{"formula": "WMg3O6", "sg": "P2_1/c", "xc": "r2SCAN with the gap of HSE06, with independent particles", "maximum principal index of refraction at λ = 633 nm": 2.12}
{"formula": "bixbyite In2O3", "sg": "Ia-3", "xc": "r2SCAN with the gap of HSE06, with independent particles", "maximum principal index of refraction at λ = 633 nm": 2.04}
{"formula": "W2Ti3O12", "sg": "Pbcn", "xc": "r2SCAN with the gap of HSE06, with independent particles", "maximum principal index of refraction at λ = 633 nm": 2.12}
{"formula": "TaLuO4", "sg": "P2/c", "xc": "r2SCAN with the gap of HSE06, with independent particles", "maximum principal index of refraction at λ = 633 nm": 2.12}